Calculated properties

[HSE06 ΔSCF on r2SCAN+rVV10 geometries] amorphous HfO2 with 6.7 OH groups/nm², surface Hf atom (bonded to 6 O, and to C of the adsorbate; 3.2 Å below the adsorbate-free surface's top heavy atom) beside intact adsorbed 1,3-dimethylimidazol-2-ylidene, surface coverage 0.84 nm⁻² (remark: its lab check passed, but had no case like this; one small patch, and a learned potential made the glass; its calibration, in a metal, may not carry over; less sure for a transition metal in a compound): Hf 4f7/2 BE (vs. E_vac of the adsorbate-free surface, one-point calibration to experiment) = 20.65 eV